1. Se vacancy with added N near the interface of amorphous HfO2 on monolayer WSe2, located in the single layer of WSe2, 1.6 Å off interface #1: HISS (remark: one site in one model; the same calculation in HSE06 missed its lab check) CTL (0/-1) referenced to the VBM of single-layer WSe2 0.28 eV